PBEsol run on PdGaO2 (P63/mmc) finished: resistivity ρ at 300 K = 5 μΩ-cm
PBEsol run on PtAl6Ge2 (P-62m) finished: resistivity ρ at 300 K = 24 μΩ-cm
PBEsol run on Ti3TaC2As2 (P3m1) finished: resistivity ρ at 300 K = 54 μΩ-cm
PBEsol run on Ta4ON (I-4m2) finished: resistivity ρ at 300 K = 22 μΩ-cm
r²SCAN run on V4GePN2 (P-6m2) finished: resistivity ρ at 300 K = 45 μΩ-cm
r²SCAN run on Ru5Cu (P-62m), with the lattice vectors of Ru5Pt finished: resistivity ρ at 300 K = 34 μΩ-cm
PBEsol run on SrLaGe4 (I-4m2) finished: resistivity ρ at 300 K = 88 μΩ-cm
PBEsol run on Ba2CuN2 (I4/mmm) finished: resistivity ρ at 300 K = 43 μΩ-cm
r²SCAN run on MgSc2Se (R-3m) finished: resistivity ρ at 300 K = 39 μΩ-cm
PBEsol run on HfNb2Mo3N6 (P312) finished: resistivity ρ at 300 K = 32 μΩ-cm
PBEsol run on RuNi3Al4 (Im-3m) finished: resistivity ρ at 300 K = 12 μΩ-cm
PBEsol run on PdCu7 (Fm-3m) finished: resistivity ρ at 300 K = 2 μΩ-cm
PBEsol run on Ca2Pd2Cu (Immm) finished: resistivity ρ at 300 K = 8 μΩ-cm
r²SCAN run on Ba2NiSi3 (Pmm2) finished: resistivity ρ at 300 K = 67 μΩ-cm
PBEsol run on HfWGa (Imma) finished: resistivity ρ at 300 K = 29 μΩ-cm
r²SCAN run on Hf2NSe (P63/mmc) finished: resistivity ρ at 300 K = 39 μΩ-cm